Computed values

formula	space group	case	functional	remark	result
SrZrO3	R3c	-	rigid-ion Morse (force field)	-	lowest optical phonon at the zone centre (negative if imaginary) 11.31 cm⁻¹
Sc3VRu4	P4/mmm	-	SevenNet-0 (machine-learned potential)	-	elastic constant C44 44.87 GPa; Poisson's ratio (Hill average) 0.391; longitudinal speed of sound in a polycrystal 5.579 km/s; transverse speed of sound in a polycrystal 2.365 km/s; elastic Debye temperature 318.2 K
LaAuInGe2	I-4m2	-	HSE06	doubtful: it includes the strain energy of another functional's geometry	formation energy -0.50 eV/atom
PdNiF<sub>6</sub>	R-3, #148	strained +2.25% in shear between [0001] and [11-20]	r2SCAN	-	largest spin moment on one atom 1.701 μB; energy relative to the unstrained cell 1.097 meV/atom; shear stress 1.345 GPa
ScNbCo4	F-43m	+2% biaxial strain in the (110) plane	HSE06	-	volume 12.8 Å³/atom
SrMgAg<sub>2</sub>In<sub>2</sub>	P-3m1, #164	-	HSE06	-	volume 25.3 Å³/atom
ordered Al<sub>1.5</sub>In<sub>0.5</sub>SSe<sub>2</sub>	P1, #1	-	r2SCAN	-	volume 25.5 Å³/atom
CdSiAsN	I2<sub>1</sub>2<sub>1</sub>2<sub>1</sub>, #24	-	MS-B86bl	doubtful: it includes the strain energy of another functional's geometry	energy of mixing from CdSiAs2 and CdSiN2 in the I-42d structure 165.5 meV/atom